Simulation summary

formula, symmetry, method, r2SCAN-calculated ε_inf
Ga₂InLuO₆, "P1̄, triclinic", r2SCAN meta-GGA, 3.77
SbAsO₄, "Pnma, orthorhombic", r2SCAN meta-GGA, 3.40
HfRbCsCl₆, "P3m1, trigonal", r2SCAN meta-GGA, 2.83
HfC₂N₄, "Pbcn, orthorhombic", r2SCAN meta-GGA, 4.11
BiAsO₄, "I4₁/amd, tetragonal", r2SCAN meta-GGA, 4.45
LiLa2SbO6, C2/m, r2SCAN meta-GGA, 4.22
Bi₂TlKS₄, "P2/m, monoclinic", r2SCAN meta-GGA, 9.87
CsIF, "I4/mmm, tetragonal", r2SCAN meta-GGA, 3.06